Computed values

Q: What does HSE06@PBE give for calcite-type aluminum orthoborate?
A: The theoretical Eg^dir is 8.027 eV.